| Compound | System | Functional | Remark | log10 of the uptake rate ratio of W(110) to Si3N4 at 150 °C | log10 of the uptake rate ratio of W(110) to Si3N4 at 250 °C | log10 of the uptake rate ratio of W(110) to Si3N4 at 350 °C |
|---|---|---|---|---|---|---|
| W(110) (bare) against a-Si3N4 terminated by NH2 at 4.3 per nm² and NH at 4.3 per nm² | initial uptake of tetrakis(dimethylamido)hafnium after the inhibitor iodoethane (100 Pa; a layer with a one-molecule gap in each cell wherever it stays), gas-phase precursor at a pressure of 10 Pa | transition-state theory on r2SCAN+rVV10 (no better than guessing on published processes) | this method missed its lab check on sticking probabilities; first steps on ideal surfaces, not a film's selectivity; one patch of a glass that a learned potential made; the slab has a lower form; this approach missed its lab check on selectivity; uptake on W(110) may be too high | -5.1 | -4.5 | -3.8 |